Calculated properties

[HISS] Si dangling bond (backed by three O) with added CH3 near the interface of SiO2 on Si0.75Ge0.25(110) strained to Si, d_int = 4.3 Å (in a-SiO2, from interface #2) (remark: one site in one model; the site was built around H, so may be tight; a lower structure may be missing; not checked against measurements): dissociation energy into the defect plus a free CH3 radical (positive if bound), charge 0 conserved = 4.03 eV, binding energy (positive if bound) relative to a free CH3 radical, Fermi level at the VBM of Si0.75Ge0.25 = 3.25 eV, energy to remove the bound CH3 as a free radical, with E_F at mid-gap of Si0.75Ge0.25 = 3.83 eV, energy released on binding a free CH3 radical, E_F at the CBM of Si0.75Ge0.25 = 4.03 eV